Simulation summary

- pyrophanite (MnTiO3) (R-3): PBE maximum local magnetic moment 3.92 μB, net magnetization 0.00 T, energy by which FM order is favored over the best competing order -78 meV per magnetic atom; vs experimental value: ordered moment = 4.55 μB (trigonal, for Mn, 4.2 K)
- tetragonal Cl$_5$KSn$_2$ (I4/mcm): r²SCAN+rVV10 average volume per atom 27 A^3/atom
- tetragonal MgRuSn$_4$ (I4/mcm): PBE net spin moment 0.0 Bohr magnetons per atom
- triclinic C$_{32}$F$_{21}$K$_7$Si$_3$ (P1): r²SCAN+rVV10 average volume per atom 13 A^3/atom
- LiNdSe2 (I41/amd): HSE06 (remark: 4f levels left out) calculated direct gap E$_g$^dir 2.24 eV
- tetragonal CrNa$_3$O$_4$ (I$\bar{4}$2m), double counting: following, kelvin: 600: PBEsol+DMFT at 600 K, paramagnetic DMFT band gap in the paramagnetic phase 0.0 eV, correlation-induced mass enhancement calculated with DMFT 2.1, coefficient of the T-linear electronic heat capacity per formula unit in DMFT 62.6 mJ/(mol K²), largest PM-state long-lived site magnetic moment along one axis calculated with DMFT 0.9 μB, largest DMFT instantaneous on-site magnetic moment (z component) 1.77 μB
- NiOs5P (P4/mmm): r2SCAN mass per unit volume 17.93 g/cm^3, energy above the convex hull of competing phases 535 meV/atom, E$_{coh}$ 6.59 eV/atom, total DOS at the Fermi energy 1.06 per eV per atom
- orthorhombic F$_6$PbZr (Pmma): r²SCAN+rVV10 formation enthalpy -3.5 eV/atom